First-principles data

1. GaSb (F-43m), under [100] uniaxial tensile stress: DFT-PBEsol true stress σ at a tensile strain of 1% 0.59 GPa, true stress σ at a tensile strain of 2.5% 1.50 GPa, true stress σ at a tensile strain of 5% 3.06 GPa, true stress σ at a tensile strain of 7.5% 4.63 GPa, true stress σ at a tensile strain of 10% 6.12 GPa, true stress σ at a tensile strain of 12.5% 7.54 GPa